Task: estimate the HSE06 hybrid DFT result for a-SiO₂ with one VO and As migrating via Si³⁺–O–Si⁴⁺ (crossing no. 1, θ(Si–O–Si) = 115°, ε = -0.1%).
Answer: formation energy referenced to the atom in crystalline Si 2.47 eV, ΔE of the hop 0.346 eV and energy barrier for the hop 1.28 eV

Task: estimate the HSE06 (VASP, on relaxed structures, arrangements: 3) result for C migration along the NH–Si⁴⁺–O path (NH replacing O) at the Si(110)/SiO₂ interface under -2.0% strain (model A, around site 19, Si–O–Si angles of 139° and 147°).
Answer: formation energy referenced to the atom in crystalline Si 3.37 eV and ΔE of the hop 0.751 eV

Task: estimate the PET-MAD (a learned potential) result for a single lead atom migrating along the O–Si⁴⁺–O linkage around site 8 (Si–O–Si angles 134° and 125°) at the model A Si(001)–SiO₂ interface subjected to +5.2% strain.
Answer: formation energy referenced to the atom in crystalline Si 2.40 eV and ΔE of the hop -0.540 eV

Task: estimate the r²SCAN (VASP, relaxed, arrangements: 3) result for Ge hopping along Ge(for Si¹⁺)-O-Si³⁺ at a Si(110)/SiO2 interface, model G (across 28: Si-O-Si 150°) at -2.0% strain.
Answer: formation energy referenced to the atom in crystalline Si 3.05 eV and ΔE of the hop 2.09 eV